Simulation summary

We ran r²SCAN+rVV10 on the band of the antisymmetric Si-N stretch of NH bonded to two Si (one mode per cell) on β-Si3N4(0001) with OH and NH coverages of 6.0 and 6.0 nm⁻² (1.5 nm² surface cell) (remark: not checked against measurements; less sure, as it couples to atoms that were held) and found that its infrared intensity I⊥ (per cell, field perpendicular to the surface plane) is 57 km/mol.